rev-vdW-DF2 predicts that Pb incorporated on the Si sublattice (Pb_Si) in Cu6CaSi2 [P4/mmm, no. 123] (1 in 8) has a DOS near EF (about ±0.4 eV) of 0.298 states/eV per atom.
rSCAN predicts that triclinic CaGe2O5 has a computed maximum bandgap in the neighbourhood of the Fermi energy of 3.423 eV and a computed energy separation between the highest filled and lowest empty states of 3.423 eV.
rVV10 gives a neutral vacancy on the Se sublattice (V_Se) in Zr2HfS4Se2 [P-3m1, no. 164] (63-atom cell, from the pure elements) (remark: doubtful) a defect formation energy of 2.8 eV.
HISS+SOC predicts that a (10-10) film of Cu2RhSc3 (about 8 Å thick ({211} on the underlying cubic axes), with Au for the outermost Cu) has a DOS near EF (about ±0.2 eV) of 0.555 states/eV per atom.